Computed values

In₃AlP₂Sb₂ (P3m1) by r²SCAN → reflectance R at λ = 589 nm 35.74 %, index of refraction n for 589 nm light 3.920, index of refraction n for 193 nm light 1.128, k (193 nm) 2.350
Ge₇Si₂C (R3m), at 6 GPa by r²SCAN → lattice constant a 3.749 Å, c-axis length 46.35 Å, ρ_calc 5.091 g/cc, mean nearest-neighbour (NN) spacing 2.254 Å, shortest Ge–neighbor distance in the first coordination shell 1.983 Å, longest Ge–neighbour distance in the first coordination sphere 2.383 Å
CsLaS₂ (R-3m) by GGA-PBEsol → me* 0.55 m0
ZrCrP (Pnma) by r²SCAN → volume per atom 15.4 Å³/atom
CsClF (I4/mmm) by SevenNet-0 (machine-learned potential) → formation energy from the elements -1.83 eV/atom
CdZr₃S (Cmcm) by MACE-MPA-0 (machine-learned potential) → volume per atom 21.1 Å³/atom
UFe₄Si₄ (I4/m), +2.4% (001) biaxial strain by GGA-PBEsol (remark: not the ground state; doubtful) → shortest U–neighbor distance in the first coordination shell 3.112 Å, strain perpendicular to the (001) plane -1.869 %
Ge₄Se₃Te (Pm), [010] axis strained uniaxially by -1.6% by rev-vdW-DF2 → volume per atom 24.7 Å³/atom